Computed values

We ran DD-PBE0 on HSE06 geometries on N_{O} in ZnO (charge 0, spin 1/2, about Cs symmetry, nucleus: Zn with 1 N at 1.96 Å and 3 O at 1.97 to 1.99 Å, 1.96 Å from the atom with the most spin) (remark: its structure isn't quite that of the measured centre) and found that its C_Q(⁶⁷Zn) is -8.40 MHz and its spin-up minus spin-down electron count in the atom's Voronoi cell is 0.023 electrons.